## moly disilicide (No. 139), C11b structure, under a constant hydrostatic pressure of 4 GPa, in tension along [001], other stresses relaxed, stress and strain counted from the hydrostatic state
r2SCAN results
remark: past the first instability in r2SCAN
shortest Mo–Si bond length at peak stress among bonds present in the unstrained crystal: 2.61 Å
max. Mo-Si interatomic distance at max. stress (zero-strain neighbor list): 3.24 Å
shortest Si–Si bond length at peak stress among bonds present in the unstrained crystal: 2.84 Å
largest separation of initially neighboring silicon atoms at the highest stress reached: 2.85 Å